DFT results

Rh(111) (clean surface), surface Rh atom (bonded to 9 Rh, and to Al of the adsorbate; level with the adsorbate-free surface's top heavy atom) beside intact adsorbed AlMeCl2, adsorbed at an areal density of 1.01/nm²
functional: r2SCAN on r2SCAN+rVV10 geometries
Bader atomic charge q(Rh) in the electronic ground state: -0.46 e
Bader charge of Rh with the core hole (hole charge included): -0.49 e